| compound | space group | case | functional | remark | result |
|---|---|---|---|---|---|
| θ-Al2Cu | I4/mcm | S_Al center | RPBE | not checked against measurements | minimum principal component of the elastic dipole tensor (positive = expansive) -1.8 eV; median of the three elastic dipole tensor eigenvalues (positive when the crystal tends to expand) -0.6 eV; maximum eigenvalue of the elastic dipole tensor Pij (positive = expansive) 3.8 eV |
| AlN | - | (Ge_Al–H_i) defect complex, lowest-energy configuration for each charge state | r²SCAN | the pair may not be bound; not checked against measurements | minimum eigenvalue of the elastic dipole tensor P(q = -2), electron chemical potential at the VBM (positive for a defect that expands the host) 11.6 eV; second-largest principal value of the elastic dipole tensor Pij at q = -2 with the Fermi level at the valence band edge (positive sign for expansion) 20.0 eV; maximum eigenvalue of the elastic dipole tensor Pij for q = -2 and EF = E_VBM (positive = expansive) 23.9 eV |
| ZnO | - | F_O center, lowest-energy configuration for each charge state | HSE | not checked against measurements | minimum eigenvalue of the elastic dipole tensor P(q = +1), electron chemical potential at the VBM (positive for a defect that expands the host) 4.5 eV; second-largest principal value of the elastic dipole tensor Pij at q = +1 with the Fermi level at the valence band edge (positive sign for expansion) 5.9 eV; maximum eigenvalue of the elastic dipole tensor Pij for q = +1 and EF = E_VBM (positive = expansive) 5.9 eV |
| Rh | - | He_i center, in the energetically most favorable arrangement on its migration route | r²SCAN | the same calculation in PBEsol missed its lab check | minimum principal component of the elastic dipole tensor (positive = expansive) 10.3 eV; median of the three elastic dipole tensor eigenvalues (positive when the crystal tends to expand) 14.5 eV; maximum eigenvalue of the elastic dipole tensor Pij (positive = expansive) 14.5 eV |
| monoclinic HfO2 | P21/c | F on O's site next to interstitial H, in its lowest form at each charge | r²SCAN | not checked against measurements | minimum eigenvalue of the elastic dipole tensor P(q = -2), electron chemical potential at the VBM (positive for a defect that expands the host) 1.6 eV; second-largest principal value of the elastic dipole tensor Pij at q = -2 with the Fermi level at the valence band edge (positive sign for expansion) 6.4 eV; maximum eigenvalue of the elastic dipole tensor Pij for q = -2 and EF = E_VBM (positive = expansive) 16.1 eV |
| beta-Si3N4 | P63/m | interstitial Sn, in the lowest form on its migration path | r²SCAN | not checked against measurements | minimum eigenvalue of the elastic dipole tensor P(q = +2), electron chemical potential at the VBM (positive for a defect that expands the host) -1.1 eV; second-largest principal value of the elastic dipole tensor Pij at q = +2 with the Fermi level at the valence band edge (positive sign for expansion) 17.7 eV; maximum eigenvalue of the elastic dipole tensor Pij for q = +2 and EF = E_VBM (positive = expansive) 17.7 eV |
| zinc-blende GaAs | F-43m | interstitial H, in the lowest form on its migration path | HSE | the same calculation in r2SCAN missed its lab check | minimum eigenvalue of the elastic dipole tensor P(q = -1), electron chemical potential at the VBM (positive for a defect that expands the host) 0.8 eV; second-largest principal value of the elastic dipole tensor Pij at q = -1 with the Fermi level at the valence band edge (positive sign for expansion) 1.7 eV; maximum eigenvalue of the elastic dipole tensor Pij for q = -1 and EF = E_VBM (positive = expansive) 1.7 eV |
| monoclinic ZrO2 | P21/c | Cl on O's site next to a vacancy of O, in its lowest form at each charge | r²SCAN | not checked against measurements | minimum eigenvalue of the elastic dipole tensor P(q = +1), electron chemical potential at the VBM (positive for a defect that expands the host) 1.5 eV; second-largest principal value of the elastic dipole tensor Pij at q = +1 with the Fermi level at the valence band edge (positive sign for expansion) 14.8 eV; maximum eigenvalue of the elastic dipole tensor Pij for q = +1 and EF = E_VBM (positive = expansive) 18.2 eV |
| alpha-Al2O3 | - | Ir_Al center, lowest-energy configuration for each charge state | HSE | the supercell may bias an open shell's anisotropy; not checked against measurements | minimum eigenvalue of the elastic dipole tensor P(q = +1), electron chemical potential at the VBM (positive for a defect that expands the host) 8.0 eV; second-largest principal value of the elastic dipole tensor Pij at q = +1 with the Fermi level at the valence band edge (positive sign for expansion) 8.0 eV; maximum eigenvalue of the elastic dipole tensor Pij for q = +1 and EF = E_VBM (positive = expansive) 15.4 eV |
| Si2N2O | Cmc21 | Zn on Si's site, in its lowest form at each charge | r²SCAN | the supercell may bias an open shell's anisotropy; not checked against measurements | lowest eigenvalue of the elastic dipole tensor in charge state 0 (positive for lattice expansion) 2.6 eV; middle principal value of the elastic dipole tensor Pij at q = 0 (positive = expands the crystal) 8.7 eV; P1 in the 0 charge state (elastic dipole principal values ordered P1 ≥ P2 ≥ P3, positive for dilatation of the crystal) 9.9 eV |
| c-In2O3 | - | Si_In center, lowest-energy configuration for each charge state | HSE | not checked against measurements | minimum eigenvalue of the elastic dipole tensor P(q = +1), electron chemical potential at the VBM (positive for a defect that expands the host) -18.5 eV; second-largest principal value of the elastic dipole tensor Pij at q = +1 with the Fermi level at the valence band edge (positive sign for expansion) -18.5 eV; maximum eigenvalue of the elastic dipole tensor Pij for q = +1 and EF = E_VBM (positive = expansive) -13.4 eV |
| C54 TiSi2 | Fddd | Zr on Ti's site | RPBE | not checked against measurements | minimum principal component of the elastic dipole tensor (positive = expansive) 5.6 eV; median of the three elastic dipole tensor eigenvalues (positive when the crystal tends to expand) 7.2 eV; maximum eigenvalue of the elastic dipole tensor Pij (positive = expansive) 7.7 eV |